[HLE17] CuInSi2O6 [R3]: theoretical smallest direct gap = 1.155 eV
[HSE06 hybrid DFT] C7H10Se5 [P1]: theoretical smallest direct gap = 2.468 eV, hole mass (harmonic mean over directions) = 1.892 m_e
[HSEsol] Be2Hg3Se2Te3 [R3m]: theoretical smallest direct gap = 0.354 eV
[QSGW] LiAuBr2 [R-3m]: theoretical smallest direct gap = 6.077 eV
[HSE06 hybrid DFT] InAl4As4Sb [R3m], -0.5% biaxial strain in the (0001) plane: theoretical smallest direct gap = 1.330 eV, hole mass (harmonic mean over directions) = 0.266 m_e, energy relative to the unstrained cell = 0.606 meV/atom, mean in-plane stress, positive in tension = -0.751 GPa
[r2SCAN meta-GGA] Sn4AtI7 [Cm], on the lattice of Pb4AtI7: theoretical smallest direct gap = 1.986 eV
[PBE0] AlBrI2 [P-1], at 4 GPa: theoretical smallest direct gap = 4.360 eV
[DD-r2SCANH] KGaSiS4 [I-4]: theoretical smallest direct gap = 5.161 eV
[DD-r2SCANH] NaLi3H4Se4 [P2]: theoretical smallest direct gap = 5.215 eV
[vdW-DF-C09] C2BrNO [P-1], on the lattice of C2ClNO: theoretical smallest direct gap = 2.433 eV
[r2SCAN meta-GGA] Pb8S5SeTe2 [P2/m]: theoretical smallest direct gap = 0.525 eV
[GW (G₀W₀@r2SCAN)] InAl3AsPSb2 [I212121], on the lattice of InGa3AsPSb2: theoretical smallest direct gap = 1.868 eV